DFT results

r2SCAN with spin-orbit coupling, by independent particles and with the shift to HSE06's gap gives sillenite-type TiBi$_{12}$O$_{20}$ (gap: HSE06, wavelength: 633, thickness: 500) a spread of the onset of absorption between polarisations with spin-orbit coupling of 0.00 eV, an absorption coefficient at 633 nm with spin-orbit coupling of 0 per μm, a limiting solar efficiency of a film 500 nm thick with spin-orbit coupling of 1.1 %, an electronic permittivity by independent particles with spin-orbit coupling of 5.68 and a Abbe number with spin-orbit coupling of 14.9.
r2SCAN with spin-orbit coupling, by independent particles and with the shift to HSE06's gap predicts that lanthanum copper oxytelluride (LaCuOTe) (space group P4/nmm) (gap: HSE06, wavelength: 589, thickness: 500) has a spread of the onset of absorption between polarisations with spin-orbit coupling of 0.80 eV, a limiting solar efficiency of a film 500 nm thick with spin-orbit coupling of 15.1 % and an electronic permittivity by independent particles with spin-orbit coupling of 7.52.
r2SCAN with spin-orbit coupling, by independent particles and with the shift to HSE06's gap gives Ga$_{2}$Sr$_{3}$O$_{6}$ (space group I4/mmm) (gap: HSE06, wavelength: 589, thickness: 500) a spread of the onset of absorption between polarisations with spin-orbit coupling of 0.39 eV, an absorption coefficient at 589 nm with spin-orbit coupling of 0 per μm, a limiting solar efficiency of a film 500 nm thick with spin-orbit coupling of 0.8 %, an electronic permittivity by independent particles with spin-orbit coupling of 3.56 and a Abbe number with spin-orbit coupling of 27.8.